First-principles data

r2SCAN run on Hf2TiSe2Te4 (C2/m, no. 12), freestanding sheet, 1-layer-thick film finished: density of states within about 0.2 eV of the Fermi energy = 0.201 states/eV per atom